Task: estimate the HSEsol result for Ge substituting for Al (next to 6 Pt and 6 W) in WPtAl (I-4m2) (1 in 8).
Answer: near-Fermi-level density of states (DOS, window half-width ≈ 0.4 eV) 0.347 states/eV per atom

Q: What does DFT (PBEsol) give for orthorhombic La$_{2}$Cu$_{4}$AlSn$_{3}$ (C222)?
A: The near-Fermi-level density of states (DOS, window half-width ≈ 0.4 eV) is 0.399 states/eV per atom.

Q: What does vdW-DF-cx give for rhombohedral Sc$_{3}$N$_{2}$ (R$\bar{3}$m)?
A: The near-Fermi-level density of states (DOS, window half-width ≈ 0.4 eV) is 0.593 states/eV per atom.

Q: What does r2SCAN+SOC give for S substituting for P in La4GePTe2 (P2/m) (1 in 4)?
A: The near-Fermi-level density of states (DOS, window half-width ≈ 0.4 eV) is 0.356 states/eV per atom.